Computed values

crystal & symmetry & method & result \\
\hline
silver metaniobate & R-3, #148 & a calculation of effective masses (r²SCAN on PBE0's structure, without spin-orbit coupling) & effective hole mass m$_{h}$* along the direction of smallest mass 2.05 m_0; hole effective mass in the heaviest direction 3.82 m_0; density of states effective mass of holes m$_{dh}$ 10.13 m_0; splitting between the top two valence bands at the VBM 0.16 eV; minimum energy spacing between the highest and second-highest valence bands near the band edge 0.00 eV \\
ScGeTe$_{3}$ & R-3, #148 & r²SCAN+D4 & effective hole mass m$_{h}$* along the direction of smallest mass 0.30 m_0; hole effective mass in the heaviest direction 6.80 m_0; splitting between the top two valence bands at the VBM 0.00 eV; complexity factor N$_{v}$*K* for electrons 8.5 \\
Na$_{2}$InGaO$_{4}$ & I-4, #82 & a calculation of effective masses (r²SCAN on HSE06's structure, without spin-orbit coupling) & effective hole mass m$_{h}$* along the direction of smallest mass 1.54 m_0; hole effective mass in the heaviest direction 3.13 m_0; splitting between the top two valence bands at the VBM 0.17 eV; minimum CB to CB+1 separation ΔE$_{min}$ around the CBM 4.58 eV; minimum energy spacing between the highest and second-highest valence bands near the band edge 0.09 eV \\
scheelite-type lanthanum orthoarsenate & - & a calculation of effective masses (r²SCAN on HSE06's structure, without spin-orbit coupling) & effective hole mass m$_{h}$* along the direction of smallest mass 6.09 m_0; hole effective mass in the heaviest direction 7.08 m_0; splitting between the top two valence bands at the VBM 0.00 eV; minimum CB to CB+1 separation ΔE$_{min}$ around the CBM 0.40 eV; minimum energy spacing between the highest and second-highest valence bands near the band edge 0.00 eV \\